Relaxed structures from a DFT study of Fe on Ga's site next to Mg on Ga's site in GaN (P63mc)

They can include metastable forms, forms that only their symmetry keeps from distorting, and reference structures, such as a clean host or a free molecule. Many lattices were held, and may come from another functional. Learned potentials proposed many of the starting structures, and made any amorphous part.

A supercell with the defect (1 Fe, 76 Ga, 1 Mg and 78 N atoms, charge -1, net moment 5 μB), relaxed in HSE06:
156
Lattice="11.1438 -2.7574 5.1846 -1.592 -8.2721 10.3692 6.3679 -5.5148 -10.3692" pbc="T T T"
N 7.96 -6.525 -8.444
Ga 6.379 -7.357 -7.786
N 6.365 -7.356 -5.824
N 9.55 -7.356 -5.823
N 12.728 -7.354 -5.824
N 4.77 -4.596 -5.822
Ga 6.369 -9.187 -5.19
Ga 4.779 -6.432 -5.19
Ga 7.957 -6.419 -5.186
Ga 11.135 -6.431 -5.19
N 6.37 -9.192 -3.236
N 9.554 -9.194 -3.233
N 12.732 -9.194 -3.23
N 15.915 -9.194 -3.231
N 4.776 -6.435 -3.231
N 7.956 -6.445 -3.219
N 11.134 -6.434 -3.231
N 3.181 -3.677 -3.233
N 6.357 -3.672 -3.219
Ga 4.78 -10.107 -2.595
Ga 7.961 -10.109 -2.595
Ga 11.142 -10.113 -2.592
Ga 14.329 -10.109 -2.594
Ga 6.367 -7.356 -2.591
Ga 9.546 -7.355 -2.592
Ga 12.724 -7.353 -2.594
Ga 15.913 -7.343 -2.6
Ga 4.774 -4.595 -2.592
Ga 7.957 -4.597 -2.609
N 4.776 -10.08 -0.652
N 6.392 -12.88 -0.634
N 7.963 -10.102 -0.648
N 11.144 -10.111 -0.638
N 14.326 -10.111 -0.638
N 9.554 -7.352 -0.637
N 12.732 -7.354 -0.638
N 3.18 -7.346 -0.639
N 6.37 -7.35 -0.636
N 4.777 -4.599 -0.637
N 7.96 -4.595 -0.644
N 11.147 -4.596 -0.638
N 3.195 -1.848 -0.649
Ga 11.147 -11.951 0.004
Fe 4.768 -11.944 0.007
Ga 7.978 -11.944 0.015
Ga 14.329 -11.948 -0.002
Ga 3.184 -9.186 0.004
Ga 6.372 -9.191 0.003
Ga 9.551 -9.191 0.004
Ga 12.736 -9.192 0
Ga 4.776 -6.436 0.001
Ga 7.961 -6.431 -0.003
Ga 11.144 -6.434 0.001
Ga 14.329 -6.436 -0.003
Ga 3.187 -3.677 0.004
Ga 6.369 -3.677 -0.004
Ga 9.551 -3.678 -0.007
Ga 1.597 -0.935 0.015
N 4.688 -11.9 1.922
N 8.04 -11.904 1.926
N 9.552 -3.679 1.946
N 9.553 -14.707 1.954
N 11.168 -11.948 1.955
N 14.333 -11.947 1.951
N 3.172 -9.171 1.956
N 6.37 -9.191 1.955
N 9.564 -9.171 1.955
N 12.738 -9.189 1.954
N 1.587 -6.43 1.954
N 4.78 -6.438 1.955
N 7.961 -6.431 1.953
N 11.147 -6.428 1.953
N 3.196 -3.696 1.955
N 6.371 -3.676 1.953
Mg 6.368 -12.868 2.571
Ga 9.552 -12.854 2.584
Ga 12.745 -12.868 2.595
Ga 4.765 -10.111 2.585
Ga 7.973 -10.12 2.584
Ga 11.144 -10.11 2.589
Ga 14.329 -10.11 2.592
Ga 6.371 -7.359 2.591
Ga 12.736 -7.35 2.592
Ga 3.18 -7.345 2.592
Ga 9.555 -7.346 2.593
Ga 1.59 -4.59 2.588
Ga 4.782 -4.601 2.591
Ga 7.961 -4.594 2.592
Ga 11.145 -4.592 2.59
Ga 3.172 -1.843 2.584
Ga 6.364 -1.835 2.591
N 14.301 -15.639 4.532
N 9.555 -12.866 4.548
N 12.739 -12.867 4.549
N 1.591 -10.11 4.544
N 4.773 -10.106 4.547
N 7.962 -10.108 4.547
N 11.144 -10.109 4.546
N 6.368 -7.354 4.547
N 9.551 -7.352 4.547
N 3.182 -7.349 4.547
N 12.734 -7.35 4.546
N 1.592 -4.595 4.544
N 4.778 -4.598 4.547
N 7.956 -4.6 4.546
N 11.138 -4.598 4.536
N 6.366 -12.867 4.623
Ga 12.73 -14.708 5.187
Ga 4.787 -11.956 5.181
Ga 7.946 -11.957 5.183
Ga 11.141 -11.95 5.182
Ga 3.185 -9.192 5.18
Ga 6.368 -9.198 5.179
Ga 9.548 -9.193 5.182
Ga 12.732 -9.188 5.184
Ga 1.591 -6.431 5.184
Ga 4.777 -6.435 5.182
Ga 7.958 -6.437 5.184
Ga 11.141 -6.43 5.187
Ga 3.184 -3.673 5.181
Ga 6.367 -3.676 5.184
Ga 9.552 -3.679 5.186
N 12.709 -14.706 7.14
N 11.142 -11.947 7.139
N 3.182 -9.19 7.134
N 6.366 -9.193 7.139
N 9.547 -9.195 7.139
N 11.13 -6.451 7.138
N 1.592 -6.433 7.136
N 4.776 -6.435 7.136
N 7.956 -6.436 7.139
N 7.965 -11.946 7.151
Ga 9.551 -12.867 7.776
Ga 12.735 -12.868 7.772
Ga 1.593 -10.111 7.775
Ga 4.772 -10.11 7.777
Ga 7.958 -10.113 7.777
Ga 11.142 -10.11 7.774
Ga 0.006 -7.355 7.79
Ga 3.184 -7.354 7.775
Ga 6.366 -7.355 7.775
Ga 9.547 -7.359 7.777
N 4.778 -10.109 9.732
N 7.961 -10.108 9.733
N 11.144 -10.11 9.729
N 3.199 -7.356 9.72
N 6.372 -7.353 9.728
N 9.552 -7.356 9.732
Ga 11.146 -11.948 10.368
Ga 3.182 -9.19 10.37
Ga 6.367 -9.19 10.369
Ga 9.553 -9.192 10.372
N 11.146 -11.947 12.32
N 6.368 -9.191 12.321
N 9.554 -9.193 12.326
Ga 7.957 -10.113 12.958
